compound & space group & system & theory & remark & result \\
\hline
CsBaBi & P4/nmm & at 3 GPa & HSE06 hybrid DFT & - & computed smallest direct gap 1.416 eV; shear modulus (Hill average) 5.37 GPa; Young's modulus (Hill average) 14.91 GPa; elastic constant C11 30.89 GPa; elastic constant C12 14.88 GPa; elastic constant C13 19.33 GPa \\
ordered In0.5Al0.5P0.25As0.75 & Cmmm, No. 65 & under 8 GPa & HSE06 hybrid DFT & - & computed band gap 0.00 eV \\
YCrO3 & Pnma & +1.6% uniaxial strain along [100] & r2SCAN+rVV10 & not the ground state; doubtful: the result may have an error that comes from the set-up or the analysis & electron effective mass 1.61 electron masses \\
CaPb2Te3 & I4/mmm, No. 139 & - & r2SCAN meta-GGA & - & formation energy -0.97 eV per atom \\
CN & Pnnm, No. 58 & - & vdW-DF-cx & - & computed band gap 3.81 eV \\
CuCr2S4 (copper thiochromite) & I41/amd, No. 141 & +2% (001) biaxial strain, out-of-plane dimension fixed & DFT (PBEsol) & - & mean distance to the nearest neighbour 2.292 Å; shortest distance from S to its first shell of neighbours 2.262 Å; longest distance from S to its first shell of neighbours 2.380 Å \\
Pb3CdSeTe3 & Cm & at 2 GPa & HSE06 hybrid DFT & - & volume 30.3 Å³ per atom \\
Y3PdNiCuSi3 & P-6, No. 174 & - & DFT (PBEsol) & - & elastic constant C33 193.2 GPa; elastic constant C44 80.88 GPa; Poisson's ratio (Hill average) 0.277; longitudinal speed of sound in a polycrystal 5.647 km/s; transverse speed of sound in a polycrystal 3.138 km/s; elastic Debye temperature 403.0 K \\
Fe4Ni3 & I4/mmm, No. 139 & uniaxial strain ∥ [001]: -3.6% & EAM (force field) & doubtful: it relaxed to a cell whose proportions differ from the given one's by over 8% & energy relative to the unstrained cell 2.319 meV/atom; uniaxial stress, positive in tension -1.521 GPa \\
InVF6 & Fm-3m, No. 225 & - & PET-OMat-S (machine-learned potential) & without LO-TO splitting & highest zone-center phonon 632 cm⁻¹ \\
SrCoCuZn & R3m, No. 160 & keeping the SrPdCuZn lattice & vdW-DF-cx & - & magnetic moment 0.14 μB per atom \\
PbCdSnTe3 & P3m1, No. 156 & - & r2SCAN meta-GGA & - & volume 31.7 Å³ per atom \\
A15 Mo3Pt & - & under 5 GPa & DFT (PBEsol) & - & density of states within about 0.2 eV of the Fermi level 0.993 states/eV per atom \\
Cd3Sn2SeTe4 & Cm, No. 8 & keeping the Pb3Sn2SeTe4 lattice & DFT (PBEsol) & doubtful: the gap is so narrow that the bands may be inverted & hole mass (harmonic mean over directions) 0.285 m_e \\
Fe7Rh3PdNi3 & P4mm & on the lattice of Fe7Co3PdNi3 & HISS & - & density of states within about 0.4 eV of the Fermi level 0.357 states/eV per atom; spin polarisation near the Fermi level -41.11 % \\
BaNiCu2 & R-3m & - & r2SCAN+SOC & - & density of states within about 0.2 eV of the Fermi level 0.551 states/eV per atom \\